Within LAK on r2SCAN geometries, an O atom (bonded to 1 In, 1 Ga and 1 Zn; to 1 In, 2 Ga and 1 Zn without the defect; 2.42 Å from the defect) at an O vacancy (charge +2; the missing O was bonded to 2 In and 1 Zn; nearest metals Zn at 2.4 Å, Zn at 2.8 Å, In at 2.9 Å, Ga at 3.9 Å and Zn at 4.0 Å) in amorphous InGaZnO4 of low density (4.75 g/cm³) (remark: such values missed their lab check; a learned potential made the glass; includes a lasting rearrangement of the glass; the sign means little, as η is near 1) is found to have a C_Q (e²qQ/h) of ¹⁷O of 5.08 MHz.